Simulation summary

Compound & Symmetry & Method & Result & experimental value \\
\hline
As2TeI & R-3m & rev-vdW-DF2 & volume per atom 29 A^3/atom & - \\
Ag2Br6Pt & R-3 & r2SCAN+rVV10 & density 6.31 g/cm^3; signed distance to the hull of all other phases (positive above) -41 meV atom⁻¹; atomisation energy per atom 2.78 eV/atom & - \\
LiBaP & P213 & r2SCAN+rVV10 & volume per atom 26 A^3/atom & - \\
CdBr2·H2O & Pnma & hybrid DFT (HSE06) & calculated band gap 4.0 eV & - \\
MgCd2MoO6 & R3 & DFT (r2SCAN) & density 6.05 g/cm^3; atomisation energy per atom 4.61 eV/atom & - \\
CuGaGe & F-43m & DFT (r2SCAN) & formation enthalpy 0.0 eV/atom & - \\
AuCuH2Se2 & P2/c & hybrid DFT (HSE06) & calculated smallest direct band-gap energy E_g,dir 2.52 eV & - \\
γ-O2Te & P212121 & HSE06, on the structure from r2SCAN, of the electrons alone, at long wavelengths & Δn (HSE06) 0.106; index of refraction calculated with HSE06 2.081 & O2Te (phase not stated): refractive index = 2.279 (linear index); O2Te (tellurite, Pbca): size of the birefringence = 0.35 (single crystal, at 671 nm) \\